First-principles data

Within r2SCAN meta-GGA, a V_Cu× center in AgCuPO4 (P21/c, monoclinic) (28-atom cell, chemical potentials of the pure elements) (remark: doubtful: the cells may be in different spin or electronic states, so their differences needn't come from the stated change) is found to have a formation energy of 1.20 eV.
Within B3LYP, a Ge_N center (next to 3 Zr) in Zr3Si3N8 (R3, rhombohedral) (on 1 of 16 sublattice sites) (remark: doubtful) is found to have a calculated widest gap near the Fermi level of 1.065 eV.
HfZrO4 (Pmn21) was studied in r2SCAN meta-GGA, where its calculated widest gap near the Fermi level equals 4.269 eV and its calculated gap between filled and empty levels equals 4.269 eV.
A sheet of molybdenum sulfoselenide (C2/m, monoclinic) (number of layers: 2) was studied in PET-OMat-S+D3(BJ) (machine-learned potential), where its cleavage energy equals 0.54 J/m2.
A sheet of ordered MoSe0.75S0.25Te was studied in Stillinger-Weber (force field) (remark: doubtful: the cell and its end members may not have kept one structure), where its energy of mixing from MoSTe and MoSeTe as such sheets equals 0.599 meV/atom.
The (100) surface of Sc2GaN3 (Cmc21) (5.4 Å film) was studied in r2SCAN meta-GGA, where its mean distance to the nearest neighbour equals 2.003 Å, its distance between the film's outermost nuclei equals 3.415 Å and its shortest distance between two atoms equals 1.975 Å.
ordered Ba0.5Sr0.5F2 (11-20) (R-3m, rhombohedral) (thickness t = 4.3 Å) was studied in HSE06@PBE, where its ionization energy equals 8.67 eV.
NbW2 (010) (Fmmm, orthorhombic) (thickness t = 4.5 Å) was studied in DFT-LDA (remark: doubtful: it includes the strain energy of another functional's geometry), where its surface energy equals 3.21 J/m2.
Within HSE06 hybrid DFT, ordered Sn0.5Ge0.5Te (010) (Cm, monoclinic) (thickness t = 4.3 Å) is found to have an ionization energy of 4.60 eV.
Within DFT-LDA, SrTiTe3 (P63/mmc, hexagonal) is found to have a density of states within about 0.4 eV of the Fermi level of 0.536 states/eV per atom.
ordered MnGa0.5Al0.5 (110) (Pmmm, orthorhombic) (thickness t = 8.7 Å) was studied in DFT (PBE), where its density of states at the Fermi level equals 0.826 states/eV per atom and its largest spin moment on one atom equals 2.936 μB.
Within DFT (PBEsol), BPC2 (P2221, orthorhombic) is found to have a bulk modulus of 263 GPa.
A V_O× center (site 2 of 3) in CeOS (P3m1, trigonal) (36-atom simulation cell) was studied in PBE0 (remark: doubtful), where its calculated widest gap near the Fermi level equals 0.844 eV.
Within DFT (PBE), ordered Ta0.5Nb1.5O5 (Pm, monoclinic) (remark: doubtful: it includes the strain energy of another functional's geometry) is found to have a formation energy of -2.69 eV/atom.
Within DFT (PBEsol), MgCdZnO3 (100) (Imm2, orthorhombic) (thickness t = 6.7 Å) is found to have an ionization energy of 5.58 eV.
Li2ScAg2 (C2/m) was studied in PET-OMAD-S (machine-learned potential), where its formation energy equals -0.14 eV/atom.